Computed values

r2SCAN predicts that a substitutional Rh impurity at the Cr site (3-fold site) in cubic C$_{6}$Cr$_{23}$ [No. 225] (1 in 23) has a ΔE$_{sub}$ of 0.72 eV. BEEF-vdW gives a substitutional Cu impurity at the Cd site in tetragonal Ag$_{2}$CdSe$_{4}$Si [No. 121] (1 in 4) a ΔE$_{sub}$ of 1.22 eV.